Calculated properties

TASK on r2SCAN geometries gives Zn2SnO4 (P4122) doped with 1.5×10^21 cm^-3 Mo on Sn sites (12.5% substitution) (neutral dopants arranged periodically, fixed undoped r2SCAN cell, without spin-orbit interaction) (remark: not checked against measurements) a theoretical mean energy of the second-lowest majority-spin impurity band in the gap (above the valence band edge) of 2.78 eV, a theoretical bottom of the second-lowest majority-spin impurity band in the gap (above the valence band edge) of 2.75 eV, a theoretical top of the second-lowest majority-spin impurity band in the gap (above the valence band edge) of 2.80 eV, a filling of the second-lowest majority-spin impurity band in the gap of 0.0 %, a share on Mo of the second-lowest majority-spin impurity band in the gap of 76 % and a share on Mo's neighbors of the second-lowest majority-spin impurity band in the gap of 17 %.

HSE06 on r2SCAN geometries gives diamond (Fd-3m structure) in which indium substitutes for 1.56% of the carbon atoms (2.8×10²¹ impurities per cubic centimeter) (neutral dopants arranged periodically, fixed undoped r2SCAN cell, without spin-orbit interaction) (remark: not checked against measurements; the valence band edge is ill-defined) a theoretical mean energy of the second-lowest majority-spin impurity band in the gap (above the valence band edge) of 0.66 eV, a theoretical bottom of the second-lowest majority-spin impurity band in the gap (above the valence band edge) of 0.49 eV, a theoretical top of the second-lowest majority-spin impurity band in the gap (above the valence band edge) of 1.00 eV, a filling of the second-lowest majority-spin impurity band in the gap of 100 %, a share on In of the second-lowest majority-spin impurity band in the gap of 24 % and a share on In's neighbors of the second-lowest majority-spin impurity band in the gap of 34 %.

HSE06 on r2SCAN geometries gives cubic BN (F-43m) doped with Ge on 1.56% of the N sites (1.3×10²¹ cm⁻³) (ordered neutral dopants, r2SCAN lattice parameters of the pristine host, site symmetry 3m, spin-orbit coupling neglected) (remark: not checked against measurements; another form is close in energy, and other methods may prefer it) a theoretical mean energy of the second-lowest majority-spin impurity band in the gap (above the valence band edge) of 1.84 eV, a theoretical bottom of the second-lowest majority-spin impurity band in the gap (above the valence band edge) of 1.68 eV, a theoretical top of the second-lowest majority-spin impurity band in the gap (above the valence band edge) of 2.01 eV, a filling of the second-lowest majority-spin impurity band in the gap of 100 %, a share on Ge of the second-lowest majority-spin impurity band in the gap of 33 % and a share on Ge's neighbors of the second-lowest majority-spin impurity band in the gap of 27 %.

TASK on r2SCAN geometries predicts that Zn2SnO4 (P4122) with a 6.25% Mo fraction on the Sn sublattice (7.7×10²⁰ cm⁻³) (neutral dopants arranged periodically, fixed undoped r2SCAN cell, without spin-orbit interaction) (remark: not checked against measurements) has a theoretical mean energy of the second-lowest majority-spin impurity band in the gap (above the valence band edge) of 2.77 eV, a theoretical bottom of the second-lowest majority-spin impurity band in the gap (above the valence band edge) of 2.76 eV, a theoretical top of the second-lowest majority-spin impurity band in the gap (above the valence band edge) of 2.78 eV, a filling of the second-lowest majority-spin impurity band in the gap of 0.0 %, a share on Mo of the second-lowest majority-spin impurity band in the gap of 76 % and a share on Mo's neighbors of the second-lowest majority-spin impurity band in the gap of 16 %.